First-principles data

When double perovskite Ba2DyReO6 is calculated with DFT (r2SCAN), the mean Bader basin volume (Ba) is 22.6 Å³, the mean Bader basin volume (Dy) is 12.8 Å³, the mean Bader basin volume (Re) is 10.0 Å³ and the mean Bader basin volume (O) is 13.2 Å³.

We ran r2SCAN+rVV10 on Ni2IrSe6 [C2/m] and found that its mean Bader basin volume (Ni) is 10.6 Å³, its mean Bader basin volume (Ir) is 17.1 Å³ and its mean Bader basin volume (Se) is 21.7 Å³.

When ScFe2BP [I4mm] is calculated with DFT (r2SCAN), the mean Bader basin volume (Sc) is 9.9 Å³, the mean Bader basin volume (Fe) is 11.3 Å³, the mean Bader basin volume (B) is 10.5 Å³ and the mean Bader basin volume (P) is 17.2 Å³.

We ran DFT (r2SCAN) on TiMnAl2 [P4/mmm] and found that its mean Bader basin volume (Ti) is 11.7 Å³, its mean Bader basin volume (Mn) is 16.9 Å³ and its mean Bader basin volume (Al) is 16.1 Å³.

When Ca2Pt2O7 [Fd-3m] is calculated with DFT (r2SCAN), the mean Bader basin volume (Ca) is 11.3 Å³, the mean Bader basin volume (Pt) is 12.1 Å³ and the mean Bader basin volume (O) is 12.4 Å³.

We ran DFT (r2SCAN) on Nb2V4Co3C3 [C2/c] and found that its mean Bader basin volume (Nb) is 13.7 Å³, its mean Bader basin volume (V) is 8.8 Å³, its mean Bader basin volume (Co) is 14.6 Å³ and its mean Bader basin volume (C) is 10.3 Å³.

We ran DFT (r2SCAN) on ordered LaAuSn0.5Si0.5 [P3m1] and found that its mean Bader basin volume (La) is 22.6 Å³, its mean Bader basin volume (Au) is 27.7 Å³, its mean Bader basin volume (Sn) is 26.9 Å³ and its mean Bader basin volume (Si) is 23.5 Å³.

When Sc2AuAl3 [R-3m] is calculated with DFT (r2SCAN), the mean Bader basin volume (Sc) is 12.5 Å³, the mean Bader basin volume (Au) is 32.0 Å³ and the mean Bader basin volume (Al) is 16.8 Å³.

We ran r2SCAN+rVV10 on CsAs2Te [P21/m] and found that its mean Bader basin volume (Cs) is 38.9 Å³, its mean Bader basin volume (As) is 26.8 Å³ and its mean Bader basin volume (Te) is 51.6 Å³.

When Sc3SbTe2 [C2/c] is calculated with r2SCAN+rVV10, the mean Bader basin volume (Sc) is 12.4 Å³, the mean Bader basin volume (Sb) is 38.2 Å³ and the mean Bader basin volume (Te) is 37.9 Å³.

When MgFe2PdO6 [R3] is calculated with r2SCAN+U, the mean Bader basin volume (Mg) is 4.5 Å³, the mean Bader basin volume (Fe) is 7.8 Å³, the mean Bader basin volume (Pd) is 11.0 Å³ and the mean Bader basin volume (O) is 12.0 Å³.

When Ge2Ta2O7 [Cmc21] is calculated with DFT (r2SCAN), the mean Bader basin volume (Ge) is 16.1 Å³, the mean Bader basin volume (Ta) is 9.3 Å³ and the mean Bader basin volume (O) is 13.5 Å³.